Computed values

Task: estimate the MACE-MPA-0 (machine-learned potential) result for GeMg₂N₄Si (Pc, #7).
Answer: cell volume per atom 12 Å³ per atom

Task: estimate the DFT (PBEsol) result for V6GaSi (Pm-3) (-4.5% biaxial strain in the (001) plane, other dimensions held).
Answer: DOS within ~0.2 eV of EF 1.329 states/eV per atom, energy difference ΔE with respect to the unstrained lattice 80.98 meV per atom and average in-plane stress (tensile positive) -25.50 GPa